| Crystal | Symmetry | Theory | Result |
|---|---|---|---|
| Y$_{2}$ZnTe | R$\bar{3}$m, no. 166 | r2SCAN+rVV10 | average volume per atom 27.0 Å³ per atom |
| K$_{5}$TaO$_{5}$ | C2/c, no. 15 | r²SCAN | electron mass 4° off the [10$\bar{1}$] direction 0.62 m₀; m$_{e}$* perpendicular to that axis 0.56 m₀ |
| C$_{5}$H$_{8}$N$_{4}$O$_{6}$ | P$\bar{1}$, no. 2 | r2SCAN+rVV10 | bulk/shear modulus ratio 2.83; longitudinal wave speed c$_{L}$ 4.19 km/s; shear wave velocity 2.05 km/s; mean sound speed 2.30 km/s; θ$_{Debye}$ 330 K; κ$_{min}$ 1.1 W m⁻¹ K⁻¹ |
| SrCdP$_{2}$O$_{7}$ | P2$_{1}$/c, no. 14 | r²SCAN | NN P–O separation 1.51 angstrom; NN Cd–O separation 2.18 angstrom; NN Sr–O separation 2.55 angstrom |